Q: What does r²SCAN+rVV10 give for monoclinic C2H10ClN2O2P in P2_1?
A: The electron effective mass m* is 1.50 m₀.